{"compound": "C9H7FeO4", "space_group": "P-1", "method": "r2SCAN+rVV10", "first-order pressure coefficient of the electronic gap [meV/GPa]": 11.3, "theoretical dE_g/d ln V [eV]": -0.18, "theoretical rate of change of the minimum vertical gap with the natural logarithm of volume [eV]": -0.28, "bulk modulus of elasticity [GPa]": 16.0}
{"compound": "Ca2Co3Ge5", "space_group": "C2/c", "method": "DFT-r2SCAN", "net spin moment [Bohr magnetons per atom]": 0.0}
{"compound": "nickel platinum germanide (Ni9PtGe2)", "space_group": "P4/mmm", "method": "DFT-r2SCAN", "spontaneous magnetization [T]": 0.32, "spin polarization at the Fermi level [%]": -72}
{"compound": "Ti-Ag-Al compound Ti2AgAl3", "space_group": "R-3m", "method": "DFT-r2SCAN", "real part ε1 of the complex permittivity for 633 nm light": -1.5, "Im(ε) at 633 nm": 19}
{"compound": "Zr-Mo-Pd compound Zr2MoPd", "space_group": "P4/mmm", "method": "DFT-r2SCAN", "remark": "metallic, and in good metals electrons carry most of the heat", "electronic thermal conductivity LσT at room temperature (Wiedemann–Franz) [W m⁻¹ K⁻¹]": 34, "bulk modulus divided by modulus of rigidity": 3.29, "longitudinal sound velocity [km/s]": 4.96, "transverse elastic wave velocity vt [km/s]": 2.30, "mean sound speed [km/s]": 2.60, "TD [K]": 292, "glass limit of κ_lat [W m⁻¹ K⁻¹]": 0.76}
{"compound": "Rb4OTe", "space_group": "Cmcm", "method": "r2SCAN+rVV10", "convex hull distance ΔE_hull [meV per atom]": 19, "cohesive energy of the solid [eV atom⁻¹]": 2.62, "density ρ [g/cm3]": 3.85, "formation enthalpy with spin-orbit coupling [eV atom⁻¹]": -1.171}
{"compound": "Sc3Zr3FeSb2", "space_group": "P-62m", "method": "DFT-r2SCAN", "average QTAIM charge of Sc [e]": 1.40, "average QTAIM charge of Zr [e]": 0.77, "average QTAIM charge of Fe [e]": -2.54, "average QTAIM charge of Sb [e]": -1.99}
{"compound": "cesium tetrabromomanganate(II)", "space_group": "Pnma", "method": "r2SCAN+U+rVV10", "m*h,b [m_e]": 0.55, "hole effective mass along the a axis [m_e]": 13}